Calculations on the Σ41 (910)[001] symmetric tilt grain boundary in fcc Ir with r2SCAN (remark: not checked against measurements) yield a work of separation W_sep to relaxed, clean crystal surfaces of 4.68 J/m^2 and a single-crystal cleavage work parallel to the boundary planes of 6.52 J/m^2.
With HSE06-D3(BJ)//r²SCAN+rVV10, we obtain for the etch step (*Si)SiH2F + HF(g) + H2O(g) → *SiH + H2O(g) + SiH2F2(g) (HF breaking the last Si-Si back bond, with H2O as the proton's relay) on slab of Si(111) whose top-layer atoms are each capped with one H (computational cell spanning 1.15 nm² in the surface plane) (remark: its k-points omit Γ, so the gap may be too wide) a calculated pre-reaction bandgap of the thin slab with surface states of 1.85 eV, a slab HOMO energy vs. vacuum before the reaction step of -5.43 eV, a lowest unoccupied level of the slab relative to the vacuum level before reaction of -3.57 eV, a calculated HOMO–LUMO gap of the thin slab after the step (including surface states, any gaseous product removed) of 1.85 eV, a top of the slab's occupied states relative to vacuum at the end of the step, with any evolved gas removed of -5.27 eV and a lowest unoccupied eigenvalue of the reacted slab, referenced to the vacuum level, with no gas-phase products present of -3.42 eV.
With r²SCAN on HSE06 geometries, we obtain for the point defect H_i in rutile TiO2 (space group P4_2/mnm) (charge 0, spin 1/2, about C1 symmetry, nucleus: Ti with 6 O at 1.91 to 2.00 Å, 3.5 Å from the atom with the most spin) a spin-up minus spin-down electron count in the atom's Voronoi cell of 0.032 electrons.
Calculations on H2O adsorbed on Mo(110), with half a layer of O in threefold hollows (2×1) (coverage 0.89 per nm², intact) with r²SCAN+rVV10 yield a shortest O(adsorbate)-Mo(surface) bond length of 2.32 Å and a largest O-H bond length change, adsorbed minus free molecule of 0.012 Å.
Calculations on Co-covered CoAl(110) surface with Al/Co termination (atomic Co adlayer) (0.91 nm² of surface per periodic cell) with rev-vdW-DF2 (remark: not checked against measurements) yield an E_form per adsorbate (mean, 17.6 nm⁻², μ_Co = bulk Co) of 0.28 eV.
Calculations on gas-phase TaOI2 fragmenting into TaOI and atomic iodine with ωB97M-V//ωB97X-D3(BJ) (remark: not checked against measurements; includes a large, rough spin-orbit shift; a ground state's spin is unsure) yield a dissociation energy at 0 K of 3.71 eV.
With r²SCAN-D4//ωB97X-D3(BJ), we obtain for the gas-phase dissociative ionization e⁻ + InMe3(PH3) → InMe2(PH3) + CH3⁺ + 2 e⁻ (remark: not checked against measurements) a 0 K thermochemical limit for the reaction of 12.61 eV.
With transition-state theory on rev-vdW-DF2//r²SCAN+rVV10, we obtain for the reaction Ru(tmm)(CO)3 → C7H5O3Ru* + H* (by C-H scission; Ru(tmm)(CO)3 = tricarbonyl(trimethylenemethane)ruthenium) at a full inhibitor layer of (dimethylamino)trimethylsilane (bound by SiMe3(NMe2) → SiC5H14N* + ½ H2; 2.0 per nm²), less one molecule per cell, on bare tungsten(110) (1.48 nm² periodic slab, gas held at 10 Pa) (remark: not checked against measurements; with estimated vibrations) a log10 of the first-order rate constant for reaction of the adsorbed species, in s⁻¹, at 250 °C of 8.7.
With r²SCAN ΔSCF on r²SCAN+rVV10 geometries, we obtain for an O atom (bonded to C, and to Ti of the surface; O-C 1.17 Å, O-surface Ti 2.50 Å) of intact adsorbed tricarbonyl(2,3-dimethylbutadiene)ruthenium on clean TiN(100) (θ = 0.86 nm⁻²) (remark: not checked against measurements) an O 1s core-level shift relative to O bonded to C in gas-phase Ru(dmbd)(CO)3, with the work function of the adsorbate-free surface added of -3.01 eV, an initial-state part of the O 1s shift (relative to O bonded to C in gaseous Ru(dmbd)(CO)3, after adding the adsorbate-free surface's work function) of -0.71 eV and a final-state (screening) part of the O 1s shift (relative to O bonded to C in gaseous Ru(dmbd)(CO)3, after adding the adsorbate-free surface's work function) of -2.30 eV.
With r²SCAN+rVV10, we obtain for atomic Cl adsorbed on θ-TaN(0001), with a full layer of NH in the places of the next N (θ = 1.12 nm⁻²) (remark: not checked against measurements; an idealized termination) an E_ads (negative for stable adsorption) of -2.61 eV and an adsorption energy using one-half the total energy of free Cl2 as the zero of -1.30 eV.
Calculations on the antipolar Pbca phase of HfO2 with Fe substituted on 6.25% of the cation sites and 1.56% of the O sites vacant for charge compensation (unstressed, disorder represented by a single Hf30Fe2O63 quasirandom cell) with r²SCAN+rVV10 yield a volume per cation of 32.74 Å³ and a net spin moment per supercell from a spin-parallel start of 10 μ_B.
Calculations on the point defect Ge_i in cubic diamond (C) (most stable configuration on the diffusion path) with r2SCAN (remark: a rival form or path lies close; this method missed its lab check) yield a lowest principal value of the defect elastic dipole, q = +2, Fermi energy at the valence-band maximum (expansion positive) of 41.6 eV, an intermediate principal value of the elastic dipole tensor (positive = expansive) for charge state +2, Fermi level at the VBM of 52.8 eV and a largest elastic dipole eigenvalue at charge +2, Fermi energy at the valence-band maximum (positive if the lattice expands) of 86.6 eV.
Calculations on F in place of one Ru atom in the top plane of the Ru(0001) surface (F relaxes off the site) with BEEF-vdW on rescaled rev-vdW-DF2 geometries (remark: the same calculation in rev-vdW-DF2 missed its lab check on pure metals) yield an energy to replace one ruthenium atom with fluorine, referred to gaseous HF less half a molecule of H2 and to solid ruthenium of 0.69 eV and a segregation energy ΔE_seg referenced to a like site 4.2 Å beneath the surface (negative values favour this site) of -3.58 eV.
Calculations on a two-atom system of uncharged Br and Rh in free space (lowest-energy electronic solution found, vs. two non-interacting atoms) with scalar-relativistic MP2 (remark: not checked against measurements) yield a potential energy of interaction with the atoms 1.6 Å apart of 6.958 eV, a potential energy of interaction with the atoms 1.8 Å apart of 0.294 eV, a potential energy of interaction with the atoms 2 Å apart of -2.181 eV and a potential energy of interaction with the atoms 2.2 Å apart of -3.079 eV.
Calculations on EtCOOH adsorbed on amorphous SiO2 with 2.1 OSiMe3 and 2.1 OH per nm² (coverage 0.69 per nm², intact) with rev-vdW-DF2//r²SCAN+rVV10 (remark: not checked against measurements; distant slab atoms move, so it may depend on the cell's size; one small patch, and a learned potential made the glass; the surface is metastable, as it has a lower form; at best metastable, as a reacted form is lower in r2SCAN+rVV10) yield an E_ads (negative for stable adsorption) of -0.71 eV.
Calculations on Ba-doped polar orthorhombic ZrO2 (Pca2₁) with Ba on 3.12% of cation sites and charge-compensating vacancies on 1.56% of O sites (epitaxially strained to the (111) plane of the polar phase at +1% biaxial strain, in its own lowest-energy orientation, single Zr31BaO63 SQS) with PBEsol (remark: not checked against measurements) yield a pseudocubic short-axis length of 5.073 Å, an intermediate-length cell edge in the pseudocubic setting of 5.111 Å and a largest of the three pseudocubic cell lengths of 5.298 Å.